formula & space group & system & method & result \\
\hline
anticotunnite Mg$_2$Si & - & +1.6% strain along the [001] axis, no transverse cell relaxation & BEEF-vdW & DOS within ~0.4 eV of E$_F$ 0.227 states/eV per atom; strain energy 2.020 meV per atom; uniaxial tensile stress (negative in compression) 1.879 GPa \\
Cr$_5$CsTe$_8$ & No. 12 & pressurized to 0.5 GPa & GGA-PBEsol & DOS within ~0.4 eV of E$_F$ 0.344 states/eV per atom; spin polarization near E$_F$ 54.77 %; highest spin moment of any atom 3.054 μ_B \\
Al$_3$CuLiNiY$_3$ & No. 190 & +2.4% biaxial strain parallel to (0001) & DFT-LDA & DOS within ~0.4 eV of E$_F$ 0.818 states/eV per atom \\
W$_3$VO$_8$ & No. 47 & - & GGA-PBEsol & DOS within ~0.4 eV of E$_F$ 0.410 states/eV per atom; energy relative to the Immm ordering 27.32 meV per atom \\